Task: estimate the r2SCAN result for LaC2 on InGaAs2(001).
Answer: interface energy -0.31 J/m²

Task: estimate the r2SCAN+rVV10 result for TiN (001) bonded to Ta-terminated Ta₂AlC (0001) (211 MAX structure).
Answer: work of separation 2.84 J/m², work of adhesion (at most twice the metal's surface energy) 2.84 J/m², contact angle 54 degrees and spacing 2.16 Å

Task: estimate the r2SCAN+rVV10 with HSE06 band edges result for monoclinic Ga₂O₃ (100) with a Si (100) overlayer.
Answer: valence offset (film less substrate) 3.35 eV and conduction offset (film less substrate) 0.29 eV
In experiments on the interface of Si with Ga2O3 (amorphous), the valence band offset is 3.5 eV (Si's edge is the higher, amorphous Ga2O3, by PLD, XPS Kraut method) and the conduction band offset is 0.2 eV (Ga2O3's edge is the higher, amorphous Ga2O3, by PLD, XPS Kraut method).

Q: What does r2SCAN+rVV10 give for ZrS (001) with a Nb₃B₂ (100) overlayer?
A: The work of separation is 2.58 J/m², the shortest distance across is 2.33 Å and the contact potential is 0.19 eV.

Task: estimate the r2SCAN with HSE06 band edges result for a VSi₂/AlN (0001) Schottky contact (remark: this method failed its lab check).
Answer: electron barrier 2.72 eV and hole barrier 2.89 eV

Task: estimate the r2SCAN with hybrid band edges result for amorphous La0.6Ta0.4O1.38N0.35 on GaN (remark: a learned potential made the glass; this method failed a lab check: barrier for electrons).
Answer: electron barrier 1.425 eV

Task: estimate the r2SCAN+rVV10 result for CaSnF₆ (01-12) with a FeAs₂ (001) overlayer.
Answer: work of separation 0.62 J/m², shortest distance across 2.06 Å and interface dipole -0.22 eV

Q: What does r2SCAN+rVV10 with dielectric-dependent hybrid r2SCAN band edges give for InGaSb₂ (112) [zincblende (110)] with an InAs (110) overlayer, lattice match 2 (remark: not checked against measurements)?
A: The valence offset (film less substrate) is -0.67 eV and the conduction offset (film less substrate) is -0.44 eV.